| Compound | Space group | Case | Theory | Remark | E_vac − E_F [eV] |
|---|---|---|---|---|---|
| In2Sb2Se3Te3 | P1 | sheet, 2 layers | HSE06+D3(BJ) | doubtful | 5.5 |
| rhombohedral V3W3Ge2 (10-10) | R32 | 7.9 Å film | HSE06 hybrid DFT | - | 4.3 |
| tetragonal Sc4SbTe3 (1 0 0) | I4/mmm | 14.5 Å film | DFT-LDA | - | 3.8 |
| orthorhombic Sc2CuSe (0 1 0) | Cmcm | 10.5 Å film | DFT (PBEsol) | - | 3.7 |
| CoCuAl3 | R3m | (11-20) surface, 6.8 Å film | DFT (PBEsol) | - | 4.2 |
| trigonal YInSe3 | P3m1 | two-dimensional crystal, 2 layers | rSCAN | doubtful | 7.1 |
| hexagonal CaYS2 (11-20) | P6_3/mmc | 9.7 Å film | SG4 | - | 2.4 |
| Sc3Ru2IrAl3 | P-62m | (10-10) surface, 5.9 Å film | HSE06 hybrid DFT | - | 3.8 |
| tetragonal Ta4NbW5 (1 0 1) | P4/mmm | 9.4 Å film | HSE06 hybrid DFT | - | 3.9 |
| tetragonal Ru2CoNi2Al5 (1 1 0) | P4mm | 4.2 Å film | r2SCAN meta-GGA | - | 4.8 |
| tetragonal BaCuCrAs2 (1 0 0) | I-4m2 | 8.1 Å film | WC | - | 3.5 |
| Sc2InN | Cmcm | (001) surface, 4.5 Å film | HSE12 | - | 3.1 |
| MgPt2Si2 | C2/m | (010) surface, 13.7 Å film | DFT (PBEsol) | - | 4.5 |
| hexagonal BaIrGa2 (10-10) | P6_3/mmc | 11.1 Å film | SG4 | - | 3.0 |
| rhombohedral Ba4Zn2In (0001) | R-3m | 9.3 Å film | DFT (PBEsol) | - | 2.3 |
| BaZn2Bi2 | I4/mmm | (100) surface, 7.5 Å film | SOGGA | - | 3.5 |
| hexagonal ScAl2 (10-10) | P6_3/mmc | 9.2 Å film | HSE06 hybrid DFT | - | 3.6 |
| orthorhombic WNiSi (0 0 1) | Pnma | 6.9 Å film | r²SCAN+rVV10 | - | 4.5 |
| Sb3AsS6 | - | I_S (site 4 of 6) in a sheet, 1 in 18 | HSE06 hybrid DFT | doubtful: it relaxed to a cell whose proportions differ from the given one's by over 8% | 4.6 |
| AgF2 | - | (010)-oriented slab, about 11 Å thick, with Br for the outermost F | HSE06 hybrid DFT | doubtful: this k-mesh is coarse for a metal | 6.6 |
| SbSeCl | - | N_Se in a sheet, 1 in 10 | r2SCAN meta-GGA | - | 6.2 |
| tetragonal Nb4VIr5 (1 1 0) | P4/mmm | 8.0 Å film | DFT (PBEsol) | - | 4.7 |
| tetragonal Pt8Sb (1 0 0) | I4/mmm | 8.4 Å film | r²SCAN+SOC | - | 5.2 |
| ZrMoSe4 | - | P_Se (next to 2 Mo and 1 Zr) in a sheet, 1 in 24 | HSE06 hybrid DFT | doubtful: a missing or small moment may come from starting with too little spin, or none | 5.5 |